Within transition-state theory on optB88-vdW//r²SCAN+rVV10 (no better than guessing on published processes), the initial uptake of MoCl5 with no inhibitor on adsorbate-free TiC(100) paired with non-crystalline SiO2 bearing 4.1 OH per square nanometre (p_precursor = 10 Pa) (remark: r2SCAN+rVV10 missed its lab check on sticking probabilities; first steps on ideal surfaces, not a film's selectivity; one patch of a glass that a learned potential made; the slab has a lower form; this approach missed its lab check on selectivity; uptake on SiO2 may be too low; uptake on TiC(100) may be too high) is found to have a base-10 logarithm of the TiC(100)-to-SiO2 uptake rate ratio at 250 °C of 0.0, a base-10 logarithm of the TiC(100)-to-SiO2 uptake rate ratio at 400 °C of 0.4 and a base-10 logarithm of the TiC(100)-to-SiO2 uptake rate ratio at 550 °C of 1.